Computed values

When perovskite SrZrO3 with 1 Mg for Zr and 2 Nb for Zr in 8 formula units (lowest arrangement found, stress-free, space group P-1) is calculated with r²SCAN+rVV10 (remark: not checked against measurements), the ECoN(Mg) is 5.9, the maximum atomic displacement of Mg relative to its ideal position is 0.00 Å, the average distance from Nb to its bonded neighbors is 1.991 Å, the shortest Nb–ligand distance is 1.955 Å, the ECoN(Nb) is 6 and the maximum atomic displacement of Nb relative to its ideal position is 0.00 Å.
When antipolar orthorhombic (Pbca) Hf0.5Zr0.5O2 with Mg on 6.25% of the cation sites and compensating vacancies on 3.12% of the O sites (clamped to the polar phase's (001) plane at +2% biaxial strain, in its own lowest orientation, one quasi-random Hf15Zr15Mg2O62 cell) is calculated with r²SCAN+rVV10, the ECN of Mg is 5.6, the mean bond length at Mg sites is 2.138 Å, the ECN of Hf is 6.7, the mean bond length at Hf sites is 2.140 Å, the ECN of Zr is 6.5 and the mean bond length at Zr sites is 2.149 Å.
When antipolar orthorhombic (Pbca) ZrO2 with Mg on 6.25% of the cation sites and Mo on 6.25% of the cation sites (stress-free, one quasi-random Zr28Mg2Mo2O64 cell) is calculated with r²SCAN+rVV10, the ECN of Mg is 6.4, the mean bond length at Mg sites is 2.170 Å, the ECN of Zr is 6.7, the mean bond length at Zr sites is 2.142 Å, the ECN of Mo is 6.4 and the mean bond length at Mo sites is 1.973 Å.
When Hf₀.₅Zr₀.₅O₂ + 3.12 at.% Mg + 6.25 at.% Ta (cation basis), orthorhombic Pbca, antipolar (unstressed, disorder represented by a single Zr₁₅Hf₁₄Ta₂MgO₆₄ quasirandom cell) is calculated with r²SCAN+rVV10, the ECN of Mg is 6.6, the mean bond length at Mg sites is 2.178 Å, the ECN of O is 3.4 and the mean bond length at O sites is 2.131 Å.
We ran r²SCAN+rVV10 on P42/nmc-phase HfO₂ with 3.12% Mg cation substitution, charge-compensated by vacancies on 1.56% of O sites, plus uncompensated vacancies on another 1.56% of O sites (unstressed, disorder represented by a single Hf₃₁MgO₆₂ quasirandom cell) (remark: the tetragonal cell is distorted, and is tetragonal only on average) and found that its ECN of Mg is 4.9, its mean bond length at Mg sites is 2.071 Å, its ECN of Hf is 6.5, its mean bond length at Hf sites is 2.131 Å, its ECN of O is 3.3 and its mean bond length at O sites is 2.131 Å.
When rock-salt MgO with 4 Y for Mg and 2 Mg vacancies per 16 formula units (most stable arrangement identified, C2 cell fully relaxed at 0 GPa) is calculated with r²SCAN+rVV10 (remark: not checked against measurements), the ECoN(Mg) is 5.5, the maximum atomic displacement of Mg relative to its ideal position is 0.12 Å and the maximum atomic displacement of O relative to its ideal position is 0.38 Å.